Simulation summary

| Crystal | Symmetry | Theory | Result |
|---|---|---|---|
| LaYAgAl | F-43m | DFT-r2SCAN | absorptive part of the interband relative permittivity at 0.5 eV 34; absorptive part of the interband relative permittivity at 0.75 eV 63; absorptive part of the interband relative permittivity at 1 eV 33; absorptive part of the interband relative permittivity at 1.25 eV 24; absorptive part of the interband relative permittivity at 1.5 eV 23; absorptive part of the interband relative permittivity at 2 eV 17 |
| Y2Sc3Si4 | P2_1/c | DFT-r2SCAN | per-atom electron population of the occupied Y(4d) states 2.2; occupied Y 4d band center relative to the Fermi level -2.28 eV; per-atom electron population of the occupied Sc(3d) states 1.9; occupied Sc 3d band center relative to the Fermi level -1.81 eV; per-atom electron population of the occupied Si(3p) states 3.2; occupied Si 3p band center relative to the Fermi level -2.57 eV |
| AcRuPN | P4/nmm | DFT-r2SCAN | luminous transmittance of a 10 nm thick film 52 %; spectral extent of optical hyperbolicity 0.07 eV; ⟨ε_2^inter⟩ (800–2500 nm) 1.8 |
| Cu3Fe4(PO4)6 | P-1 | r2SCAN+U shifted to the HSE06 gap | refractive index at 589 nm at 43° to the c axis 1.78; refractive index at 589 nm in a direction 41° from the b axis 1.87; refractive index at 589 nm in a direction 49° from the b axis 1.88 |
| NaYb(CO3)F2 | Pnma | DFT-r2SCAN | nearest-neighbour bond length d(C–O) 1.26 angstrom; nearest-neighbour bond length d(Yb–F) 2.19 angstrom; nearest-neighbour bond length d(Na–F) 2.32 angstrom |
| Sr2PdH4 | Pnma | DFT-r2SCAN | average QTAIM charge of Sr 1.45 e; average QTAIM charge of Pd -0.66 e; average QTAIM charge of H -0.56 e |
| Sc4C7 | P2_1/c | DFT-r2SCAN | average QTAIM charge of Sc 1.82 e; average QTAIM charge of C -1.04 e |
| CrTiWO6 | P4_2nm | r2SCAN+U | Curie point T_c 87 K; mean-field ordering temperature 149 K; paramagnetic Curie temperature θ_p 92 K; energy width of the spin-wave spectrum 113 meV; spin-wave stiffness 54 meV Å²; exchange stiffness parameter 0.91 pJ/m |
| Sc2Nb | C2/m | DFT-r2SCAN | zz component of the Nb electric-field-gradient tensor in its principal axis system -5.75 ×10²¹ V/m²; η_Q(Nb) 0.66; magnitude of e²qQ/h at the Nb site 44.5 MHz; max. NQR freq. (Nb) 7.15 MHz |
| CsSnI2Cl | Cm | r2SCAN+rVV10 | energy separation between the two highest valence bands 2.18 eV |
| Ca3Cu2Sn2P4 | P-3m1 | r2SCAN+rVV10 | heat of formation -0.81 eV/atom |
| CaGaAs | Pnma | DFT-r2SCAN | occupied As 4p band center relative to the Fermi level -3.06 eV |